Calculated properties

When AlMe3 adsorbed on Si(100)-(2×1), with one OH and one H on each dimer, and every OH on the same side of the row (coverage 0.85 per nm², reacted: split into AlC2H7O (with OH from the surface, on O) and CH3 (on Si), 1 Al-C bond opened) is calculated with ωB97M-V//r2SCAN+rVV10 (remark: not checked against measurements; counts from the monomer, though the vapour can be largely dimers; other products may be lower), the reactive adsorption energy relative to the gas-phase molecule (negative = exothermic) is -2.00 eV.